With LAK on r2SCAN geometries, we obtain for a Ga atom (bonded to 5 O; 3.89 Å from the defect) at an O vacancy (charge 0; the missing O was bonded to 2 In and 2 Zn; nearest metals In at 1.7 Å, Zn at 1.9 Å, In at 2.1 Å, Zn at 2.1 Å and Ga at 3.4 Å) in InGaZnO4 in a low-density amorphous state at 5.24 g/cm³ (remark: such values missed their lab check; a learned potential made the glass) a ⁷¹Ga quadrupolar coupling constant C_Q of -16.4 MHz.